{"compound": "gaseous CHCl", "system": "name: chloromethylene", "method": "ωB97M-V//ωB97X-D3(BJ)", "remark": "not checked against measurements", "vertical detachment energy (VDE) of the anion [eV]": 1.49}
{"compound": "a-HfO2 with an OH site density of 6.7 sites/nm²", "system": "reaction [C4H9S]* + HfI4 → I* + [C4H9S]HfI3 at a full inhibitor layer of butanethiol (bound by BuSH + OH* → C4H9S* + H2O; 3.3 per nm²), less one molecule per cell,, 1.19 nm² cell, gas at 10 Pa", "method": "transition-state theory on optB88-vdW//r²SCAN+rVV10", "remark": "not checked against measurements; from a constrained structure, not a true saddle; one patch of a glass that a learned potential made; with estimated vibrations", "log10 of the rate constant from the adsorbed state in s⁻¹ at 250 °C": 11.0}